Relaxed structures from a DFT study of a C dangling bond (backed by three Si) near the interface of SiO2 on the polar faces of 4H-SiC (model 3)

They can include metastable forms and reference structures, such as a clean host or a free molecule. Learned potentials proposed many of the starting structures, and made any amorphous part.

A reaction's end (C91H8O62Si119), relaxed in HSE06:
280
Lattice="11.0972 0 0 -0.4268 11.089 0 -0.2774 0.1456 26.3739" pbc="T T T"
H 9.169 5.233 0.03
C 4.116 4.495 0.618
C 3.267 7.486 0.599
C 8.024 0.795 0.679
C 5.014 1.529 0.712
C 10.119 3.007 0.733
C 7.122 3.762 0.697
C 1.153 5.213 0.75
C 9.343 6.14 0.65
C 5.504 9.648 0.69
C 0.034 0.06 0.754
C 1.949 2.187 0.755
C 6.297 6.706 0.77
C 0.34 8.188 0.815
C 8.508 8.986 0.826
C 2.407 10.416 0.839
Si 9.779 1.309 1.251
Si 6.72 2.009 1.322
Si 3.696 2.753 1.253
Si 0.669 3.48 1.313
Si 5.834 4.98 1.322
Si 2.86 5.736 1.276
Si 4.998 7.946 1.312
Si 4.178 10.887 1.29
Si 8.836 4.007 1.375
Si -0.056 6.465 1.381
Si 7.987 7.229 1.363
Si 2.034 8.67 1.391
Si 10.227 9.462 1.421
Si 7.172 10.196 1.373
Si 1.618 0.552 1.628
C 9.725 1.264 3.21
C 6.724 2.022 3.207
C 3.72 2.763 3.176
C 0.752 3.498 3.233
C 8.843 4.27 3.216
C 5.85 4.982 3.205
C 2.88 5.732 3.185
C 8.011 7.216 3.234
C 5.004 7.943 3.206
C 7.163 10.163 3.245
C 4.164 10.89 3.205
C -0.102 6.459 3.252
C 2.038 8.668 3.273
C 10.173 9.427 3.293
C 1.611 0.544 3.418
Si 8.442 2.497 3.839
Si 5.43 3.255 3.827
Si 2.451 4 3.833
Si 7.559 5.485 3.847
Si 4.575 6.218 3.839
Si 6.297 0.296 3.853
Si 3.339 1.05 3.891
Si 0.304 1.796 3.906
Si 10.575 4.731 3.858
Si 1.61 6.946 3.877
Si 9.724 7.7 3.881
Si 6.716 8.438 3.853
Si 3.74 9.172 3.87
Si 8.877 10.656 3.881
Si 0.765 9.89 3.952
C 6.3 0.294 5.744
C 8.436 2.517 5.734
C 5.44 3.257 5.723
C 2.462 4.002 5.737
C 7.572 5.478 5.737
C 4.583 6.218 5.733
C 6.719 8.428 5.744
C 3.328 1.046 5.776
C 0.319 1.788 5.788
C 10.569 4.741 5.751
C 1.608 6.951 5.766
C 9.717 7.694 5.769
C 3.738 9.175 5.761
C 0.759 9.901 5.823
C 8.865 10.645 5.772
Si 6.721 2.024 6.349
Si 1.609 0.555 6.406
Si 9.713 1.284 6.382
Si 3.739 2.775 6.371
Si 0.757 3.514 6.384
Si 8.862 4.247 6.356
Si 5.861 4.985 6.352
Si 2.885 5.72 6.378
Si -0.098 6.464 6.389
Si 8.005 7.202 6.37
Si 5.011 7.937 6.374
Si 2.039 8.67 6.413
Si 10.141 9.415 6.415
Si 7.155 10.148 6.374
Si 4.17 10.895 6.386
C 6.721 2.019 8.23
C 8.871 4.249 8.235
C 5.861 4.985 8.236
C 1.604 0.555 8.299
C 9.715 1.28 8.257
C 3.732 2.773 8.251
C 0.761 3.514 8.273
C 2.881 5.725 8.267
C -0.091 6.476 8.277
C 8.013 7.204 8.25
C 5.009 7.933 8.26
C 2.035 8.675 8.3
C 10.144 9.419 8.303
C 7.155 10.139 8.259
C 4.162 10.892 8.265
Si 7.155 3.753 8.831
Si 10.988 0.058 8.93
Si 8.008 0.782 8.859
Si 5.002 1.537 8.87
Si 2.039 2.284 8.918
Si 10.146 3.003 8.872
Si 4.151 4.489 8.887
Si 1.179 5.239 8.912
Si 9.299 5.98 8.879
Si 6.307 6.713 8.866
Si 3.305 7.438 8.923
Si 0.329 8.196 8.946
Si 8.443 8.915 8.92
Si 5.444 9.657 8.884
Si 2.456 10.403 8.917
C 8.002 0.769 10.729
C 10.147 2.993 10.749
C 7.161 3.755 10.692
C 6.317 6.716 10.74
C 10.981 0.066 10.838
C 4.992 1.536 10.751
C 2.043 2.291 10.825
C 4.143 4.49 10.778
C 1.174 5.243 10.809
C 9.318 5.984 10.761
C 3.297 7.434 10.83
C 8.454 8.905 10.831
C 5.441 9.65 10.766
C 2.453 10.407 10.809
C 0.336 8.211 10.864
Si 6.72 2.022 11.274
Si 8.88 4.247 11.302
Si 5.872 4.986 11.297
Si 1.605 0.562 11.435
Si 9.664 1.294 11.422
Si 0.737 3.518 11.407
Si 8.022 7.158 11.431
Si 5.022 7.919 11.385
Si 7.153 10.138 11.381
Si 4.17 10.892 11.387
Si 3.76 2.78 11.465
Si 2.87 5.704 11.472
Si -0.087 6.48 11.461
Si 2.049 8.699 11.491
Si 10.148 9.439 11.511
C 6.715 2 13.081
C 8.908 4.259 13.122
C 5.855 4.991 13.11
C 1.605 0.596 13.316
C 9.608 1.307 13.346
C 0.707 3.526 13.286
C 5.028 7.884 13.256
C 7.14 10.112 13.253
C 4.191 10.887 13.27
C 3.795 2.787 13.443
C 2.863 5.681 13.429
C -0.062 6.494 13.379
C 8.027 7.109 13.353
C 2.082 8.729 13.425
C 10.155 9.466 13.47
Si 6.325 0.337 13.763
Si 0.237 1.803 13.833
Si 8.28 2.66 13.845
Si 6.741 8.354 13.831
Si 3.36 1.029 13.912
Si 5.65 3.306 13.875
Si 10.511 4.767 13.883
Si 7.535 5.268 13.866
Si 4.632 6.142 13.853
Si 2.388 3.919 14.032
Si 1.65 7.003 14.032
Si 9.713 7.689 14.005
Si 3.858 9.165 13.956
Si 8.777 10.665 13.987
Si 0.807 10.001 14.062
C 7.162 3.734 15.087
O 6.454 0.558 15.377
O 0.088 1.877 15.444
O 3.421 0.847 15.534
O 10.204 4.841 15.514
O 4.854 5.936 15.462
H 9.693 7.66 15.487
O 6.711 8.249 15.454
O 4.236 9.14 15.585
O 8.46 10.676 15.62
O 2.048 3.641 15.662
O 1.771 7.206 15.668
O 1.013 10.254 15.706
H 7.165 3.727 16.171
Si 7.113 11.097 16.439
Si 1.011 2.656 16.508
Si 5.558 8.737 16.477
Si 2.395 0.176 16.587
Si 10.514 4.892 17.099
Si 4.712 6.042 17.057
Si 1.865 6.766 17.223
O 1.702 1.457 17.323
O 6.305 9.943 17.261
O 7.913 1.189 17.453
O 0.006 3.439 17.501
O 0.591 5.881 17.492
O 3.178 5.884 17.478
O 5.224 7.524 17.489
O 5.502 4.847 17.778
O 2.714 10.543 17.809
O 9.334 5.496 18.035
O 1.829 7.853 18.419
Si 7.608 1.653 18.947
O 7.041 3.164 18.986
Si 5.732 4.089 19.184
O 10.517 7.652 19.431
Si 2.586 10.534 19.423
Si 9.632 6.278 19.453
O 4.477 3.166 19.619
O 6.535 0.674 19.675
Si 0.919 8.221 19.721
O 9.002 1.583 19.766
O 1.166 9.83 19.836
O 3.838 9.618 19.913
O 8.181 6.696 20.007
O 3.071 0.939 20.062
O 5.999 5.211 20.311
O 10.413 5.193 20.38
O 5.877 7.858 20.52
Si 3.856 2.18 20.756
Si 6.777 6.543 20.778
Si 4.78 8.934 21.035
O 1.369 7.629 21.171
Si 6.288 0.598 21.286
Si 9.064 1.671 21.372
O 5.037 1.54 21.66
O 2.943 3.059 21.749
O 5.592 10.158 21.737
O 9.44 3.166 21.794
Si 10.365 4.478 21.826
O 10.13 0.646 22.005
O 7.612 1.232 21.963
O 3.815 8.141 22.048
O 2.799 5.707 22.101
Si 2.475 7.283 22.302
O 0.711 4.138 22.43
O 7.111 6.339 22.353
Si 2.309 4.256 22.623
O 9.636 5.503 22.816
O 8.764 9.638 23.267
Si 8.248 5.979 23.429
Si 9.508 11.066 23.454
O 2.028 7.602 23.864
O -0.123 11.044 24.127
O 2.72 4.188 24.204
O 8.666 7.29 24.256
Si 8.065 8.752 24.419
O 9.011 0.805 24.469
O 6.463 8.642 24.538
O 5.281 4.13 24.641
O 7.742 4.961 24.554
O 7.144 2.44 24.658
O 3.971 9.107 24.701
O 5.949 11.12 24.692
O 4.075 6.403 24.779
Si 3.914 4.82 25.121
Si 3.172 7.733 25.061
Si 7.592 1.008 25.203
Si 6.763 3.874 25.212
Si 5.386 9.687 25.209
Si 0.826 0.4 25.578
O 1.412 1.948 25.729
O 8.569 9.375 25.814
O 1.734 10.531 25.809
H 4.745 1.658 25.988
H 0.818 5.359 26.026
H 6.038 6.856 26.05
H 9.214 6.831 26.076
H 0.074 8.345 26.093
